Computed values

r2SCAN predicts that KMnP [P4/nmm] has a highest phonon frequency ω$_{max}$ of 321 1/cm, a highest LO phonon frequency at Γ of 321 1/cm, a mean vibrational frequency of 177 1/cm, a Debye temperature from the mean phonon frequency of 340 K, a width of the largest phonon bandgap of 54 1/cm and a ZPVE of 33.0 meV/atom.